Simulation summary

HSE06 on r2SCAN geometries gives an O atom (bonded to 1 In, 1 Ga and 2 Zn at 1.95 to 2.10 Å) in amorphous InGaZnO4 (defect-free, quenched sample 1) (remark: such values missed their lab check; a learned potential made the glass) a NQCC C_Q for ¹⁷O of -1.98 MHz.